Computed values

reaction Mo(cyclo[CCHCHCHCH])(Cp)* → Mo(Cp)* + cyclo[CCHCHCHCH]* on Mo(321) by optB88-vdW//rev-vdW-DF2 (remark: this method puts whole depositions too far uphill) => surface reaction energy ΔE, each adsorbate in its own cell -0.06 eV